Simulation summary

| crystal | case | method | remark | result |
|---|---|---|---|---|
| amorphous SiO2 with 4.1 OH per nm² | MoO2Cl2 adsorbed on a full inhibitor layer of (dimethylamino)dimethyl(octyl)silane (bound by SiMe2(nOct)(NMe2) + H* → SiC10H23* + C2H7N; 2.8 per nm²), 1.45 nm² cell | rev-vdW-DF2//r²SCAN+rVV10 | not checked against measurements; one patch of a glass that a learned potential made; the slab has a lower form | molecular E<sub>ads</sub>, negative for exothermic adsorption -0.58 eV |
| (-111) facet of monoclinic HfO<sub>2</sub> bearing 2.3 terminal and 2.3 bridging hydroxyl (OH) groups per square nanometer | reaction [C6H6N]* + HfCl4 → Cl* + [C6H6N]HfCl3 at a full inhibitor layer of aniline (bound by aniline + OH* → C6H6N* + H2O; 4.6 per nm²), less one molecule per cell,, 1.31 nm² supercell | HSE06-D3(BJ)//r²SCAN+rVV10 | not checked against measurements; from a constrained structure, not a true saddle; the top may be a constrained point on the way into the layer | transition-state energy relative to the separated reactants -0.44 eV; activation energy from the adsorbed state 0.35 eV |
| bare TiN(100) | bis(cyclopentadienyl)cobalt adsorbed, 1.16 nm² cell | r²SCAN+rVV10 | - | Δμ<sub>z</sub> of the cell on adsorption, with z along the outward normal and positive meaning positive end outward -0.26 e Å; Φ(with adsorbate) − Φ(without adsorbate) 0.39 eV; zero-point energy correction to the adsorption energy -0.01 eV; harmonic entropy change of adsorption, ΔS<sub>ads</sub>(250 °C, 1 bar) -171 J/(mol K) |
| bare W(110) surface | reaction CH3S* + H2O → MeSH + OH* at a full inhibitor layer of methanethiol (bound by MeSH → CH3S* + ½ H2; 8.1 per nm²), 1.48 nm² supercell | rev-vdW-DF2//r²SCAN+rVV10 | r2SCAN+rVV10 missed its lab check on layers' densities and losses; other bonds change too | overall reaction energy, separated reactants to separated products 0.74 eV |
| bare Cu(111) | reaction C8H18O3P* + H2 → OctPO3H2 + H* at a full inhibitor layer of octylphosphonic acid (bound by OctPO3H2 → PC8H18O3* + ½ H2; 5.4 per nm²), 1.48 nm² cell | RPBE//r²SCAN+rVV10 | r2SCAN+rVV10 missed its lab check on layers' densities and losses; other bonds change too | overall reaction energy, separated reactants to separated products -3.48 eV; desorption energy of the gaseous by-product -3.97 eV |
| bare Ru(0001) surface | reaction [C8H17S]* + HfCl4 → Cl* + [C8H17S]HfCl3 at a full inhibitor layer of 1-octanethiol (bound by OctSH → C8H17S* + ½ H2; 5.7 per nm²), 10 Pa gas pressure, 1.57 nm² cell | transition-state theory on r²SCAN+rVV10 | not checked against measurements; from a constrained structure, not a true saddle; the final products' energy is unknown; the top may be a constrained point on the way into the layer; with estimated vibrations | log₁₀ of the net reaction rate per surface site (s⁻¹) at 150 °C, side reactions ignored -33.7; log₁₀ of the net reaction rate per surface site (s⁻¹) at 250 °C, side reactions ignored -27.4; log₁₀ of the net reaction rate per surface site (s⁻¹) at 350 °C, side reactions ignored -23.0 |